First-principles data

rev-vdW-DF2 predicts that the band of the antisymmetric In-C stretch of CH3 bonded to In (one mode per cell) at the reacting site after the step O-H* + InMe3 → O-InMe2* + CH4 on SiO₂(101) (α-cristobalite, 4.9 single silanols/nm²) (cell covering 1.6 square nanometres) (remark: such values missed their lab check in r2SCAN+rVV10; the product may have lower forms) has a harmonic vibrational wavenumber ν̃ of 519 cm^-1.
DFT (PBEsol) predicts that the band of the rock of SiH2 bonded to two Si (mixed with the wag of H bonded to two Si; motion of the slab's own bonds; one mode per cell) at the reacting site after the step Si2H6(g) → Si2H5* + H* (at the two atoms of one dimer (bare Si and bare Si)) on clean Si(001)-(2×1) surface (cell covering 2.4 square nanometres) (remark: the product may have lower forms) has a harmonic vibrational wavenumber ν̃ of 463 cm^-1.
r2SCAN meta-GGA predicts that the P–H complex (P_Si–Hᵢ) in beta-Si₃N₄ (charge -2, C1 symmetry, local vibrational mode: the highest of 2, mainly a stretch of N-H) has an ω_harm of 3323 cm^-1, a harmonic frequency with the defect's H replaced by D of 2430 cm^-1 and a ν̃_harm (¹⁴N → ¹⁵N at an N 1.02 Å from the defect H) of 3316 cm^-1.